Computed values

Q: What does DD-PBE0 on HSE06 geometries give for the Cl_O–Va_O complex in monoclinic ZrO2 (P2_1/c, #14) (charge +2, spin 1/2, on the O site with 3 Zr at a mean 2.09 Å and the O site with 3 Zr at a mean 2.09 Å, about C1 symmetry, nucleus: Zr with 6 O at 2.03 to 2.28 Å, 3.48 Å from the atom with the most spin) (remark: not checked against measurements)?
A: The ⁹¹Zr quadrupole coupling constant CQ is -56.3 MHz.